Calculations on triclinic CoMnF6 [P-1] with r2SCAN+U yield an altermagnetic (AM) stabilisation energy ΔE = min(E_non-AM) − min(EAM) of -77.1 meV per magnetic atom.
With DFT (r2SCAN), we obtain for FePtSi2 [Pmn21] an altermagnetic (AM) stabilisation energy ΔE = min(E_non-AM) − min(EAM) of -28.9 meV per magnetic atom.
Calculations on MnFe3O2(PO4)2 [C2] with r2SCAN+U yield an altermagnetic (AM) stabilisation energy ΔE = min(E_non-AM) − min(EAM) of 1.2 meV per magnetic atom, a mean altermagnetic band splitting of 0.111 eV and a largest altermagnetic band splitting of 0.43 eV.
Calculations on tetragonal Fe3Rh4Ga [P4_2/mmc] with DFT (r2SCAN) yield an altermagnetic (AM) stabilisation energy ΔE = min(E_non-AM) − min(EAM) of -42.6 meV per magnetic atom.
Calculations on NiMoO3 [R3c] with r2SCAN+U yield an altermagnetic (AM) stabilisation energy ΔE = min(E_non-AM) − min(EAM) of -5.8 meV per magnetic atom.
Calculations on orthorhombic CuFeVO5 [Pnnm] with DFT (r2SCAN) yield an altermagnetic (AM) stabilisation energy ΔE = min(E_non-AM) − min(EAM) of -63.1 meV per magnetic atom.
With r2SCAN+U, we obtain for orthorhombic LiMo2O4 [Imma] an altermagnetic (AM) stabilisation energy ΔE = min(E_non-AM) − min(EAM) of 0.0 meV per magnetic atom.